{"formula": "gas-phase reaction SnH3(SiMe3) → SnH2 + SiHMe3", "xc": "CCSD(T)//PBE0-D3(BJ)", "remark": "not checked against measurements", "reaction enthalpy change, ΔH_rxn (298 K) [kJ mol⁻¹]": 92.6}
{"formula": "unsupported 6-cation-layer (111) slab cleaved from ferroelectric o-Hf₀.₅Zr₀.₅O₂ (Pca21)", "case": "polar axis c, Hf and Zr in alternate planes, with 1 × (OH⁻ added on the positive face and H⁺ added on the negative face) per 45 Å² cell", "xc": "PBEsol on r²SCAN+rVV10 geometries", "remark": "not checked against measurements; sensitive to the arrangement of H", "vacuum-level shift on going from the negatively to the positively polarised face [eV]": 0.59}
{"formula": "β-Si₃N₄(0001) with 6.0 NH₂/nm² and 6.0 NH/nm²", "case": "band of the rock of CH3 bonded to Si (the highest in wavenumber of 4 such; 2 modes per cell) at the reacting site after the step N-H* + SiMe3(NMe2) → N-SiMe2(NMe2)* + CH4, 1.5 nm² cell", "xc": "r²SCAN+rVV10", "remark": "the product may have lower forms", "contrib. of named motion to band [%]": 65}
{"formula": "the reaction Ir(EtCp)(cod)* → Ir(EtCp)* + cod* on Ir(111) precovered with 7.4 O per nm²", "case": "1.61 nm² cell, cod: 1,5-cyclooctadiene", "xc": "harmonic transition-state theory on optB88-vdW//rev-vdW-DF2", "remark": "the same calculation in rev-vdW-DF2 missed its lab check on clean surfaces' barriers; DFT didn't follow the whole path; may be too fast, as any rise to the separated fragments isn't counted", "log10(reaction probability per collision from the gas) at 300 °C, site blocking by the layer ignored": -5.5}
{"formula": "SiH₄/CoSi(100) with mixed Co/Si termination", "xc": "optB88-vdW//rev-vdW-DF2", "remark": "the same calculation in rev-vdW-DF2 missed its lab check", "adsorption energy (negative values indicate binding) [eV]": -0.95}
{"formula": "germanium", "case": "substitutional W impurity (WGe), in its lowest form at each charge", "xc": "r2SCAN", "defect relaxation volume for q = 0 [Å³]": 4.9, "formation energy sensitivity to equibiaxial tensile strain in the (001) plane for the defect with charge 0, ∂E_form/∂ε [meV/%]": -29, "dE_f/dε (uniaxial stress ∥ [110], tensile ε > 0, q = 0) [meV/%]": -14}
{"formula": "pair of neutral Mo and Re atoms in vacuum", "case": "lowest electronic state found, relative to the separate atoms", "xc": "scalar-relativistic LDA", "remark": "not checked against measurements", "two-body interaction energy at 0.8 Å separation [eV]": 625.9, "two-body interaction energy at 0.9 Å separation [eV]": 366.8, "two-body interaction energy at 1 Å separation [eV]": 215.9}
{"formula": "p(2×1)-O/Mo(110) (0.5 ML, threefold hollow)", "case": "surface Mo atom (bonded to O and 10 Mo, and to O of the adsorbate; 1.1 Å below the adsorbate-free surface's top heavy atom; one of 2 alike) beside reacted SiMe3(OEt) (split into C3H9Si (on O) and C2H5O (on Mo)), coverage 0.89 per nm²", "xc": "PBEsol ΔSCF on r²SCAN+rVV10 geometries", "remark": "its lab check passed, but had no case like this; other products may be lower", "Mo 3d5/2 binding energy (referenced to the Fermi level, calibrated to one measured line) [eV]": 228.11, "Mo 3d5/2 relative binding energy (substrate line set to zero) [eV]": 0.21}
{"formula": "tetragonal (P42/nmc) ZrO2 with Y on 3.12% of the cation sites and Nb on 3.12% of the cation sites", "case": "stress-free, one quasi-random Zr30YNbO64 cell", "xc": "HSE06", "remark": "not checked against measurements", "min(apc, bpc, cpc) [angstrom]": 5.079, "middle pseudocubic lattice parameter [angstrom]": 5.083, "pseudocubic long-axis length [angstrom]": 5.208}
{"formula": "B82-Zr₂Al", "case": "r2SCAN structure", "xc": "r2SCAN", "average Fermi velocity [×10⁵ m/s]": 3.91}
{"formula": "EtSH adsorbed on amorphous SiO2 with 4.1 F per nm²", "case": "coverage 0.69 per nm², intact", "xc": "r²SCAN+rVV10", "remark": "one small patch, and a learned potential made the glass; the surface is metastable, as it has a lower form", "E_def(surface) [eV]": 0.02, "molecular deformation energy on adsorption [eV]": 0.00, "interaction energy of adsorbate and substrate frozen in their adsorbed geometries [eV]": -0.47, "ΔEc,nl on adsorption (nonlocal dispersion term) [eV]": -0.28}
{"formula": "o-phase Hf₀.₅Zr₀.₅O₂(100) on an amorphous SiO₂ layer", "case": "Si atom (bonded to 3 O at 1.64 to 1.73 Å and 1 Hf at 2.83 Å; 1.3 Å from the defect's centre; 0.4 Å into the amorphous SiO2 from the interface) at an O vacancy (charge -1; spin moment 1 μB; 0.3 Å into the orthorhombic Hf0.5Zr0.5O2 from the interface) in a stack", "xc": "HSE06 ΔSCF", "remark": "atoms' shifts narrowly missed their lab check; one small model of the interface; the alloy is an ordered stand-in; the mean of any spin-split line; the frozen core made Si's shifts 12% too large in test molecules", "Si 2p core-electron binding energy shift (ΔCEBE), zeroed at the interior average of the amorphous SiO₂ film without the defect [eV]": -2.42}
{"formula": "hydroxylated (0001) surface of α-Al₂O₃ at a bridging OH coverage of 15.3 nm⁻²", "case": "band of the O-H stretch of hydrogen-bonded OH bonded to two Al (2 modes per cell) at the reacting site before the step O-H* + HfI4 → O-HfI3* + HI, 1.4 nm² cell", "xc": "r²SCAN+rVV10", "mean length of the bonds involved in the stretch [angstrom]": 0.973, "Cartesian IFC between the bonded atoms in the bond direction [eV/Å²]": 43.7, "dHB(H···O) [angstrom]": 2.08}
{"formula": "rock salt Al0.83Sc0.17N with In on 8.33% of the cation sites", "case": "stress-free, one quasi-random Al36Sc8In4N48 cell", "xc": "r²SCAN+rVV10", "Bader charge of Al (average) [e]": 2.53, "Bader charge of Sc (average) [e]": 1.90, "Bader charge of In (average) [e]": 1.71, "Bader charge of N (average) [e]": -2.35}
{"formula": "amorphous InGaZnO₄ cooled from the melt at 3 K/ps", "case": "In atom (bonded to 5 O; 2.50 Å from the defect) (the lower in coupling of 2 such) at an O vacancy holding two H (charge +2; as one H on metal and a hydroxyl; the missing O was bonded to 2 In and 1 Zn; nearest metals In at 2.1 Å, Zn at 2.1 Å, In at 2.2 Å, Ga at 2.9 Å and Zn at 3.4 Å)", "xc": "r2SCAN", "remark": "such values missed their lab check, which had only other elements; a learned potential made the glass", "quadrupole coupling constant C_Q of ¹¹⁵In [MHz]": 355, "quadrupole asymmetry parameter η": 0.80}
{"formula": "otherwise clean Si(001)-2×1, with one Ga atom just under the site", "case": "reaction H* + H* → H2(g) (recombinative desorption) at neighbouring atoms of two dimers in one row (Si-H and Si-H), 2.36 nm² cell", "xc": "HSE06-D3(BJ)//r²SCAN+rVV10", "remark": "not checked against measurements; a bare dimer is flat rather than buckled in some state", "energy of reaction to the adsorbed products (desorption not included) [eV]": 2.04}